a C vacancy near the interface of nitrided SiO2 on the polar faces of 4H-SiC, 3.8 Å into the 4H-SiC from interface 1, the Si face, (0001), of 4H-SiC against nitrided SiO2, at a site bonded to 4 Si; TASK (remark: one site in one model; a metastable level in HSE06; the same calculation in HSE06 missed its lab check); defect level (0/-1) above E_V of 4H-SiC 2.35 eV; defect level (-1/-2) above E_V of 4H-SiC 2.02 eV